Computed values

Q: What does r2SCAN+rVV10, harmonic give for Rb2K2MgP2 (R-3m) (element: K)?
A: The one-dimensional root-mean-square displacement of potassium at 298 K from dispersion-corrected r2SCAN is 0.203 Å.